Task: estimate the r2SCAN result for Zr5AgGe3 (P63/mcm, #193).
Answer: n(Zr 4d) per atom summed over filled states 3.1, occupied Zr 4d band center relative to the Fermi level -1.88 eV, n(Ag 4d) per atom summed over filled states 9.7, occupied Ag 4d band center relative to the Fermi level -5.63 eV, n(Ge 4s) per atom summed over filled states 1.4 and occupied Ge 4s band center relative to the Fermi level -8.90 eV

Q: What does r2SCAN give for NiAuSn (Pnma, #62)?
A: The intraband plasma frequency is 4.84 eV, the rms band velocity at the Fermi level is 6.01 ×10⁵ m/s, the ρ0 × λ is 13.3 ×10⁻¹⁶ Ω m², the smallest principal plasma frequency is 4.07 eV, the largest intraband plasma frequency is 5.62 eV and the ρ × λ (best axis) is 9.91 ×10⁻¹⁶ Ω m².

Task: estimate the r2SCAN result for ordered MgIn0.5Ga0.5 (P4/mmm, #123).
Answer: principal EFG component Vzz at the Mg site -0.14 ×10²¹ V/m², EFG asymmetry parameter η at the Mg site 0.56, abs(CQ) for Mg 0.654 MHz, highest Mg NQR frequency 0.186 MHz, principal EFG component Vzz at the In site -4.89 ×10²¹ V/m² and EFG asymmetry parameter η at the In site 0.00

Task: estimate the r2SCAN result for CaGaAs (Pnma, #62).
Answer: ratio of absorption cross-section to particle volume for a small sphere suspended in water at wavelengths of 400 to 700 nm 8.2 μm²/μm³ and ratio of absorption cross-section to particle volume for a small sphere suspended in water at wavelengths of 700 to 1350 nm 4.2 μm²/μm³